Computed values

GGA-PBE predicts that In3GaAsSb3 in Pmm2, orthorhombic has a V/N of 33 Å3/atom.

GGA-PBE predicts that RhCo in R-3m, rhombohedral has a ΔHf of 0.1 eV/atom.

DFT-LDA gives CdBeSSe in Pmm2, orthorhombic a me* of 0.17 m0.

revPBE predicts that a 2D slab of Zr2SnPtSe8 has a CBM depth below vacuum of 5.1 eV.

GW (G₀W₀@PBEsol) gives Mg3ZnO4 in P3m1 (+3% biaxial strain in the (11-20) plane) a theoretical lowest direct bandgap of 3.806 eV.

DFT-LDA predicts that Fe2Co3Cu3 in P4mm, tetragonal (remark: doubtful: it includes the strain energy of another functional's geometry) has a ΔHf of 0.1 eV/atom.

rev-vdW-DF2 predicts that Mn4SeTe3 in Pmm2, orthorhombic (applied [100]–[001] shear of +1.8%) has a maximum local spin moment of 3.566 μ_B, a strain energy of 0.307 meV atom⁻¹ and a shearing stress of 0.232 GPa.

TPSS gives Mn2FeCo in P4/mmm, tetragonal an electronic density of states at the Fermi level N(EF) of 0.700 states/eV per atom, a mean carrier speed at the Fermi energy of 2.900 10⁵ m/s, a spin polarisation in the vicinity of the Fermi level of 81.11 % and a maximum local spin moment of 2.437 μ_B.

vdW-DF-C09 gives PbSnSSe in Amm2, orthorhombic (uniaxial strain ∥ [100]: -0.8%) (remark: doubtful) a me* of 0.12 m0.

GGA-PBEsol gives PbZrO3 in P4mm, tetragonal (+1% (001) biaxial strain) an out-of-plane strain ε⊥ for the (001) orientation of -0.953 %.

Tersoff (force field) predicts that SiGe in P63mc (-3% biaxial strain in the (0001) plane) has a V/N of 20 Å3/atom.

PET-OMat-S+D3(BJ) (machine-learned potential) predicts that AlAgSTe in Pmm2 has a V/N of 23 Å3/atom.